First-principles data

At the PBEsol level, a Ge(Zr)^0 center in ordered Zr0.5Ti0.5Ge (Pmma) (32-atom supercell) shows a DOS near EF (about ±0.4 eV) of 0.591 states/eV per atom.
According to PBEsol, PtPdSi2 (Pmn21) has a DOS near EF (about ±0.4 eV) of 0.267 states/eV per atom.
According to PBE, a Se(Sb) center in marcasite CrSb2 (site fraction 1/16) (remark: not the ground state) has a DOS near EF (about ±0.4 eV) of 0.440 states/eV per atom, a DOS spin polarization near EF of -2.51 %, a total magnetic moment per cell of 22.04 μB and a largest local spin magnetic moment μ_spin of 2.788 μB.
At the vdW-DF-cx level, TiIrO4 (P-421m) shows a DOS near EF (about ±0.4 eV) of 0.368 states/eV per atom.